Within HSE06 hybrid DFT, an O vacancy near the interface of a Hf0.5Zr0.5O2 and SiO2 bilayer on Si(001), Hf0.5Zr0.5O2 outermost (0.9 Å into the amorphous Hf0.5Zr0.5O2 from interface 3, the second interface of SiO2 with Hf0.5Zr0.5O2, at a site bonded to 1 Si + 2 Zr) (remark: one site in one model; one charge is only metastable; the glass itself may hold the carrier; includes a wider rearrangement of the stack; not converged with the cell's size; a lower structure may be missing; this method missed its lab check) is found to have a Fermi energy relative to the Si VBM at which charge states +2 and +1 are equally stable of 1.70 eV, a separation of the Si conduction-band bottom from the +2/+1 charge-state transition level, E_CBM − ε of -0.58 eV, a (+2/+1) charge transition level above the a-Hf0.5Zr0.5O2 VBM of 4.98 eV, a thermodynamic transition level (+2/+1), energy below the conduction band minimum of amorphous Hf0.5Zr0.5O2 of 0.33 eV, a (+2/+1) charge transition level above the a-SiO2 VBM of 5.56 eV and a thermodynamic transition level (+2/+1), energy below the conduction band minimum of amorphous SiO2 of 1.91 eV.

An ordered monolayer of the aminosilane C10H17NSi (O-H* + R-SiMe2(NMe2) → O-SiMe2R* + HNMe2, R = phenyl) on hydroxylated α-Al2O3(0001), with 15.3 bridging OH per nm² was studied in rev-vdW-DF2 (remark: not checked against measurements; a small difference, which magnifies errors; at one density or more, includes a rearrangement of the surface), where its reaction energy ΔEr per molecule inserted into the monolayer (from 2.56 to 3.41 molecules/nm², negative if downhill) equals 4.1 eV.

WSe2 (3 layers, stacking AbA/CaC/AbA) (registry given bottom first, anions in caps) was studied in r2SCAN+rVV10, where its interlayer distance between the facing atomic planes of layers 1 and 2 from the bottom equals 3.281 Å and its interlayer distance between the facing atomic planes of layers 2 and 3 from the bottom equals 3.281 Å.

ZrP [Fm-3m, #225] ((111) single crystal, transport along [10-1], fully diffuse surface scattering (p = 0)) was studied in r2SCAN + a Boltzmann size-effect model (remark: not checked against measurements; its bulk resistivity comes from a calculation that missed its lab check), where its line resistivity at 295 K (5 nm CD, aspect ratio 1) equals 47.5 μΩ cm, its line resistivity at 295 K (10 nm CD, aspect ratio 1) equals 37.1 μΩ cm and its line resistivity at 295 K (20 nm CD, aspect ratio 1) equals 32.2 μΩ cm.